metathesis reaction IrCl(CO)₃ + Al(C₂H₅)₃ → Ir(C₂H₅)(CO)₃ + Al(C₂H₅)₂Cl in the gas phase
functional: PW6B95-D3(BJ)//ωB97X-D3(BJ)
remark: not checked against measurements
activation enthalpy at 298 K (from separated reactants, singlet path): -45.8 kJ/mol

gas-phase oxidative addition Ru(chd)(CO)2 + H2S → RuH(chd)(SH)(CO)2, chd: 1,3-cyclohexadiene
functional: PBE0-D3(BJ)//ωB97X-D3(BJ)
remark: the same calculation in ωB97M-V missed its lab check on activation energies
activation enthalpy at 298 K (from separated reactants, singlet path): -34.3 kJ/mol

metathesis reaction MoHCl₃ + SiH₄ → MoH₂Cl₂ + SiH₃Cl in the gas phase
functional: ωB97M-V//ωB97X-D3(BJ)
remark: not checked against measurements
activation enthalpy at 298 K (from separated reactants, triplet path): 88.9 kJ/mol

gas-phase ligand exchange Ir(cod)Cp + Al(CH3)3 → Ir(CH3)(cod) + Al(CH3)2Cp, cod: 1,5-cyclooctadiene
functional: PBE0-D3(BJ)//ωB97X-D3(BJ)
remark: not checked against measurements; the saddle lies below the separated products; part of the path wasn't followed, so the barrier may be higher
activation enthalpy at 298 K (from separated reactants, singlet path): 33.8 kJ/mol

gas-phase formation of TaCl₃F₂ and HF from TaCl₂F₃ and HCl by protonolysis
functional: CCSD(T)//ωB97X-D3(BJ)
remark: the same calculation in ωB97M-V missed its lab check on activation energies; the saddle lies below the separated products; its basis overbinds saddles with such heavy atoms, so the barrier is probably too low
activation enthalpy at 298 K (from separated reactants, singlet path): 19.5 kJ/mol

gas-phase oxidative addition Rh(EtCp) + CH3CH2I → Rh(C2H5)(EtCp)I
functional: ωB97M-V//ωB97X-D3(BJ)
remark: this method missed its lab check on activation energies; backside and radical paths weren't searched
activation enthalpy at 298 K (from separated reactants, triplet path): -47.2 kJ/mol

metathesis reaction TaF₅ + SiCl(CH₃)₃ → TaClF₄ + SiF(CH₃)₃ in the gas phase
functional: ωB97M-V//ωB97X-D3(BJ)
remark: not checked against measurements
activation enthalpy at 298 K (from separated reactants, singlet path): 21.3 kJ/mol